First-principles data

We ran PET-OMat-S (machine-learned potential) on Hf3TaPd2 (P4mm) and found that its elastic constant C44 is 66.04 GPa, its polycrystalline Poisson's ratio ν (Hill average) is 0.355, its polycrystalline longitudinal elastic wave velocity vl is 3.872 km s⁻¹, its S-wave velocity of the polycrystalline material is 1.837 km s⁻¹ and its elastic Debye temperature θD is 230.3 K.
When Lu2S2Te (P-3m1, No. 164) is calculated with PET-OMat-S (machine-learned potential), the elastic constant C44 is 36.56 GPa, the polycrystalline Poisson's ratio ν (Hill average) is 0.352, the polycrystalline longitudinal elastic wave velocity vl is 3.673 km s⁻¹, the S-wave velocity of the polycrystalline material is 1.755 km s⁻¹ and the elastic Debye temperature θD is 200.1 K.
When Ti2PtNiAl2 (P-6m2, No. 187) is calculated with PET-OMat-S (machine-learned potential), the elastic constant C44 is 26.49 GPa, the polycrystalline Poisson's ratio ν (Hill average) is 0.358, the polycrystalline longitudinal elastic wave velocity vl is 5.225 km s⁻¹, the S-wave velocity of the polycrystalline material is 2.454 km s⁻¹ and the elastic Debye temperature θD is 335.2 K.
When MgScZr (P4/nmm, No. 129) is calculated with MACE-MPA-0 (machine-learned potential), the elastic constant C44 is 43.72 GPa, the polycrystalline Poisson's ratio ν (Hill average) is 0.258, the polycrystalline longitudinal elastic wave velocity vl is 4.755 km s⁻¹, the S-wave velocity of the polycrystalline material is 2.718 km s⁻¹ and the elastic Debye temperature θD is 314.3 K.
We ran MACE-MPA-0 (machine-learned potential) on MgHgSn2As4 (I-4, No. 82) and found that its elastic constant C44 is 16.58 GPa, its polycrystalline Poisson's ratio ν (Hill average) is 0.372, its polycrystalline longitudinal elastic wave velocity vl is 3.425 km s⁻¹, its S-wave velocity of the polycrystalline material is 1.546 km s⁻¹ and its elastic Debye temperature θD is 168.8 K.
We ran MACE-MPA-0 (machine-learned potential) on La3Sb2S (P-3m1, No. 164) and found that its elastic constant C44 is 46.96 GPa, its polycrystalline Poisson's ratio ν (Hill average) is 0.266, its polycrystalline longitudinal elastic wave velocity vl is 3.996 km s⁻¹, its S-wave velocity of the polycrystalline material is 2.258 km s⁻¹ and its elastic Debye temperature θD is 236.2 K.
We ran PET-MAD-S 1.6 (machine-learned potential) on SrCaAg2P2 (P-3m1, No. 164) and found that its elastic constant C44 is 32.34 GPa, its polycrystalline Poisson's ratio ν (Hill average) is 0.247, its polycrystalline longitudinal elastic wave velocity vl is 4.653 km s⁻¹, its S-wave velocity of the polycrystalline material is 2.697 km s⁻¹ and its elastic Debye temperature θD is 317.8 K.
When CsNa2As (Fm-3m, No. 225) is calculated with SOGGA, the elastic constant C44 is 2.19 GPa and the polycrystalline Poisson's ratio ν (Hill average) is 0.380.
We ran MACE-MPA-0 (machine-learned potential) on MgInZr8Au2 (I4/mmm) and found that its elastic constant C44 is 58.52 GPa, its polycrystalline Poisson's ratio ν (Hill average) is 0.332, its polycrystalline longitudinal elastic wave velocity vl is 4.150 km s⁻¹, its S-wave velocity of the polycrystalline material is 2.082 km s⁻¹ and its elastic Debye temperature θD is 248.1 K.
We ran SOGGA11 on NbNi (P4/mmm, No. 123) and found that its elastic constant C44 is 92.21 GPa.
When Ti4WIr3 (I4/mmm, No. 139) is calculated with PET-OMat-S (machine-learned potential), the elastic constant C44 is 95.85 GPa, the polycrystalline Poisson's ratio ν (Hill average) is 0.319, the polycrystalline longitudinal elastic wave velocity vl is 5.040 km s⁻¹, the S-wave velocity of the polycrystalline material is 2.598 km s⁻¹ and the elastic Debye temperature θD is 349.6 K.
When HfCuZn4 (P6/mmm, No. 191) is calculated with MACE-MPA-0 (machine-learned potential), the elastic constant C44 is 7.38 GPa, the polycrystalline Poisson's ratio ν (Hill average) is 0.379, the polycrystalline longitudinal elastic wave velocity vl is 3.916 km s⁻¹, the S-wave velocity of the polycrystalline material is 1.729 km s⁻¹ and the elastic Debye temperature θD is 234.6 K.
We ran PET-OMat-S (machine-learned potential) on Be2SnGeAs4 (I-4) and found that its elastic constant C44 is 51.82 GPa, its polycrystalline Poisson's ratio ν (Hill average) is 0.225, its polycrystalline longitudinal elastic wave velocity vl is 4.924 km s⁻¹, its S-wave velocity of the polycrystalline material is 2.934 km s⁻¹ and its elastic Debye temperature θD is 347.5 K.
We ran PET-OMat-S+D3(BJ) (machine-learned potential) on CdHgZn4Se6 (P3m1) and found that its elastic constant C44 is 17.17 GPa, its polycrystalline Poisson's ratio ν (Hill average) is 0.339, its polycrystalline longitudinal elastic wave velocity vl is 3.763 km s⁻¹, its S-wave velocity of the polycrystalline material is 1.855 km s⁻¹ and its elastic Debye temperature θD is 212.9 K.
When Sb2S2Se (R-3m) is calculated with LDA (remark: doubtful: it relaxed to a cell whose proportions differ from the given one's by over 8%), the elastic constant C44 is 43.97 GPa and the polycrystalline Poisson's ratio ν (Hill average) is 0.240.
We ran PET-MAD-S 1.6 (machine-learned potential) on Hf2TaCN (R3m, No. 160) and found that its elastic constant C44 is 108.4 GPa, its polycrystalline Poisson's ratio ν (Hill average) is 0.255, its polycrystalline longitudinal elastic wave velocity vl is 5.040 km s⁻¹, its S-wave velocity of the polycrystalline material is 2.891 km s⁻¹ and its elastic Debye temperature θD is 400.8 K.
We ran GFN1-xTB (tight binding) on SnGe3Si6 (I-4m2, No. 119) and found that its elastic constant C44 is 38.43 GPa, its polycrystalline Poisson's ratio ν (Hill average) is 0.307, its Vickers hardness HV from an empirical formula is 5.169 GPa, its polycrystalline longitudinal elastic wave velocity vl is 5.872 km s⁻¹, its S-wave velocity of the polycrystalline material is 3.098 km s⁻¹ and its elastic Debye temperature θD is 359.9 K.
When Ga3AlP2Sb2 (P3m1) is calculated with SevenNet-0 (machine-learned potential), the elastic constant C44 is 13.64 GPa, the polycrystalline Poisson's ratio ν (Hill average) is 0.338, the Vickers hardness HV from an empirical formula is 2.796 GPa, the polycrystalline longitudinal elastic wave velocity vl is 4.094 km s⁻¹, the S-wave velocity of the polycrystalline material is 2.026 km s⁻¹ and the elastic Debye temperature θD is 231.8 K.
We ran PET-OMat-S (machine-learned potential) on MgRh5 (R32, No. 155) and found that its elastic constant C44 is 58.49 GPa, its polycrystalline Poisson's ratio ν (Hill average) is 0.312, its polycrystalline longitudinal elastic wave velocity vl is 5.336 km s⁻¹, its S-wave velocity of the polycrystalline material is 2.789 km s⁻¹ and its elastic Debye temperature θD is 381.9 K.
When Cd4MgSe5 (I-4m2, No. 119) is calculated with PET-OMAD-S (machine-learned potential), the elastic constant C44 is 20.55 GPa, the polycrystalline Poisson's ratio ν (Hill average) is 0.371, the polycrystalline longitudinal elastic wave velocity vl is 3.623 km s⁻¹, the S-wave velocity of the polycrystalline material is 1.639 km s⁻¹ and the elastic Debye temperature θD is 181.7 K.
When BaAl2PtAu (I4mm, No. 107) is calculated with MACE-MPA-0 (machine-learned potential), the elastic constant C44 is 33.36 GPa, the polycrystalline Poisson's ratio ν (Hill average) is 0.294, the polycrystalline longitudinal elastic wave velocity vl is 3.061 km s⁻¹, the S-wave velocity of the polycrystalline material is 1.655 km s⁻¹ and the elastic Debye temperature θD is 192.8 K.
When Ti5WC3 (P3m1, No. 156) is calculated with PBEsol, the elastic constant C44 is 39.09 GPa, the polycrystalline Poisson's ratio ν (Hill average) is 0.304, the polycrystalline longitudinal elastic wave velocity vl is 6.351 km s⁻¹, the S-wave velocity of the polycrystalline material is 3.370 km s⁻¹ and the elastic Debye temperature θD is 480.8 K.
When Mg3HgSe4 (P-43m, No. 215) is calculated with PBEsol, the elastic constant C44 is 21.56 GPa, the polycrystalline Poisson's ratio ν (Hill average) is 0.363, the polycrystalline longitudinal elastic wave velocity vl is 3.861 km s⁻¹, the S-wave velocity of the polycrystalline material is 1.793 km s⁻¹ and the elastic Debye temperature θD is 200.8 K.
When BNbO4 (I-4) is calculated with PET-OMat-S (machine-learned potential), the elastic constant C44 is 43.18 GPa, the polycrystalline Poisson's ratio ν (Hill average) is 0.336, the polycrystalline longitudinal elastic wave velocity vl is 7.543 km s⁻¹, the S-wave velocity of the polycrystalline material is 3.745 km s⁻¹ and the elastic Debye temperature θD is 470.5 K.